Calculations on Zr2SiAsTe2 in P-4m2 (on the lattice of Zr2GeAsTe2) with rVV10 yield a density of states within about 0.2 eV of the Fermi level of 0.333 states/eV per atom. With DFT-HSE06, we obtain for HfPt₂S₄Se₂ in P-3m1, No. 164 (cell parameters taken from HfSn₂S₄Se₂) a calculated smallest direct gap of 1.796 eV.